First-principles data

| crystal | symmetry | functional | remark | result |
|---|---|---|---|---|
| Cs₂La₂ZnCdSe₆ | Amm2, orthorhombic | r2SCAN | - | directionally averaged hole effective mass (harmonic mean) 0.724 mₑ |
| Ca4AsSeSCl | I-4m2 | WC | doubtful | directionally averaged hole effective mass (harmonic mean) 0.502 mₑ |
| MgSnPAs | I2₁2₁2₁, orthorhombic | r2SCAN | - | directionally averaged hole effective mass (harmonic mean) 0.268 mₑ |
| SnCd4S2Te3 | R3m | TASK | - | directionally averaged hole effective mass (harmonic mean) 0.400 mₑ |
| Mg₂Zn₄Se₄STe | P1, triclinic | PBEsol | - | directionally averaged hole effective mass (harmonic mean) 0.316 mₑ; Voigt–Reuss–Hill shear modulus 21.60 GPa; modulus of elasticity (Hill average) 57.55 GPa; highest Gamma-point phonon wavenumber of the calculated cell 336.2 1/cm; Mg₂Zn₄S₅Te–Mg₂Zn₄Se₅Te mixing energy (P3 endmembers as reference) -2.249 meV atom⁻¹; Poisson's ratio (Voigt–Reuss–Hill average) 0.332 |
| CsLaO₂ (cesium lanthanum oxide) | R3̄m, rhombohedral | SG4 | - | directionally averaged hole effective mass (harmonic mean) 1.079 mₑ |
| Mg₂Zn₂Se₃Te | Pm, monoclinic | r2SCAN | - | directionally averaged hole effective mass (harmonic mean) 0.351 mₑ |
| TlInSeBr₆ | I4̄, tetragonal | r2SCAN | doubtful: two programs disagree under PBEsol | directionally averaged hole effective mass (harmonic mean) 1.530 mₑ |
| Cs₄Ag₂TaNbSe₈ | F222, orthorhombic | N12 | - | directionally averaged hole effective mass (harmonic mean) 1.518 mₑ |
| Cs2CdZnF6 | Fm-3m | PBEsol | doubtful | directionally averaged hole effective mass (harmonic mean) 1.068 mₑ |
| SnGe3SeS2Te | Pm | MVS | - | directionally averaged hole effective mass (harmonic mean) 0.695 mₑ |
| Cs2SeI4 | I4/mmm | optB88-vdW | doubtful | directionally averaged hole effective mass (harmonic mean) 4.227 mₑ |
| Mg2SnGeS6 | R3 | r2SCAN | - | directionally averaged hole effective mass (harmonic mean) 0.770 mₑ |
| ordered InSe₀.₇₅S₀.₂₅ | Pm, monoclinic | MS-B86bl | - | directionally averaged hole effective mass (harmonic mean) 0.246 mₑ |
| CsKSeS | P3m1 | HLE17 | doubtful | directionally averaged hole effective mass (harmonic mean) 4.256 mₑ |
| RbSr2O6At | R-3 | r2SCAN | - | directionally averaged hole effective mass (harmonic mean) 2.965 mₑ |
| Mg2SnGeAs4 | I-4 | PBEsol | - | directionally averaged hole effective mass (harmonic mean) 0.133 mₑ; Voigt–Reuss–Hill shear modulus 23.06 GPa; modulus of elasticity (Hill average) 60.55 GPa; highest Gamma-point phonon wavenumber of the calculated cell 292.4 1/cm; MgGeAs₂–MgSnAs₂ mixing energy (I4̄2d endmembers as reference) 3.183 meV atom⁻¹; Poisson's ratio (Voigt–Reuss–Hill average) 0.313 |
| BaMgS₂ (barium magnesium sulfide) | Pmmn, orthorhombic | r²SCAN+SOC | - | directionally averaged hole effective mass (harmonic mean) 0.632 mₑ |
| Sc₃Tl₂InS₆ (scandium thallium indium sulfide) | C2/m, monoclinic | r2SCAN | - | directionally averaged hole effective mass (harmonic mean) 0.323 mₑ |
| Sc5AlN6 | P2/m | r2SCAN | - | directionally averaged hole effective mass (harmonic mean) 0.373 mₑ; Voigt–Reuss–Hill shear modulus 161.9 GPa; modulus of elasticity (Hill average) 389.3 GPa; Poisson's ratio (Voigt–Reuss–Hill average) 0.202; aggregate compressional wave velocity V_P 10.12 km s⁻¹ |
| LaHfBiO6 | P312 | TASK | doubtful | directionally averaged hole effective mass (harmonic mean) 3.430 mₑ |
| Sn₂Pt₂S₆TeSe | Cm, monoclinic | HSE06+D3(BJ) | - | directionally averaged hole effective mass (harmonic mean) 0.473 mₑ; Voigt–Reuss–Hill shear modulus 32.16 GPa; modulus of elasticity (Hill average) 79.49 GPa; highest Gamma-point phonon wavenumber of the calculated cell 356.9 1/cm; SnPtS₃Se–SnPtS₃Te mixing energy (Pm endmembers as reference) 2.016 meV atom⁻¹; Poisson's ratio (Voigt–Reuss–Hill average) 0.236 |
| KGaGeSe₂S₂ | C2, monoclinic | HISS | - | directionally averaged hole effective mass (harmonic mean) 1.739 mₑ; highest Gamma-point phonon wavenumber of the calculated cell 407.9 1/cm; KGaGeS₄–KGaGeSe₄ mixing energy (I4̄ endmembers as reference) 3.656 meV atom⁻¹ |
| Cs₂Cd₃Zr₂S₈ (cesium cadmium zirconium sulfide) | P1̄, triclinic | r²SCAN+rVV10 | - | directionally averaged hole effective mass (harmonic mean) 1.465 mₑ |